DFT results

Within ωB97M-V/SMD//B3LYP-D4, the rupture of the Si–N linkage of Si(NH2)3–NHSi(NH2)3 (a molecular model of silicon nitride) by HF and H3O⁺ acting together in water (reactants plus 3 explicit H2O, preformed etchant complex conc. 1 M, associative mechanism) (remark: this method missed its lab check) is found to have an electronic energy of the sixth intermediate relative to the separated reactants (adduct) of -228.4 kJ/mol, an electronic energy of the seventh transition state relative to the separated reactants (H transfer) of -219.5 kJ/mol, an electronic energy of the seventh intermediate relative to the separated reactants (adduct) of -236.2 kJ/mol, an electronic energy of the eighth transition state relative to the separated reactants (Si-N breaks) of -217.1 kJ/mol and an electronic energy of the exit-channel complex relative to the separated-reactant asymptote of -261.0 kJ/mol.
Within ωB97M-V/SMD//B3LYP-D4, the H3O⁺-promoted hydrolysis of the Si–N bond of the Si3N4 model cluster Si(NH2)2F-NHSiH3 in water (6 extra explicit H2O, [etchant] = 1 M, associative pathway) (remark: this method missed its lab check) is found to have an electronic energy of the sixth intermediate relative to the separated reactants (adduct) of -184.1 kJ/mol, an electronic energy of the seventh transition state relative to the separated reactants (Si-N breaks) of -150.4 kJ/mol and an electronic energy of the exit-channel complex relative to the separated-reactant asymptote of -179.1 kJ/mol.
the cleavage of the Si–N bond of the silicon nitride cluster model Si(NH2)2F-NHSiH3 by H2SO4 in aqueous solution (reactants plus 3 explicit H2O, preformed etchant complex conc. 1 M, associative mechanism) was studied in ωB97M-V/SMD//B3LYP-D4 (remark: this method missed its lab check), where its electronic energy of the sixth intermediate relative to the separated reactants (adduct) equals -213.5 kJ/mol, its electronic energy of the seventh transition state relative to the separated reactants (Si-N breaks) equals -162.2 kJ/mol and its electronic energy of the exit-channel complex relative to the separated-reactant asymptote equals -182.4 kJ/mol.
Within ωB97M-V/SMD//B3LYP-D4, the reaction of the F⁻ anion with the silicon nitride model compound Si(NH2)2F-NHSiH3 to break the Si–N bond under aqueous conditions (6 extra explicit H2O, [etchant] = 1 M, associative pathway) (remark: this method missed its lab check) is found to have an electronic energy of the sixth intermediate relative to the separated reactants (adduct) of -73.3 kJ/mol, an electronic energy of the seventh transition state relative to the separated reactants (H transfer) of -43.1 kJ/mol, an electronic energy of the seventh intermediate relative to the separated reactants (adduct) of -48.2 kJ/mol, an electronic energy of the eighth transition state relative to the separated reactants (H transfer) of -33.5 kJ/mol, an electronic energy of the eighth intermediate relative to the separated reactants (adduct) of -44.8 kJ/mol and an electronic energy of the ninth transition state relative to the separated reactants (Si-N breaks) of -38.7 kJ/mol.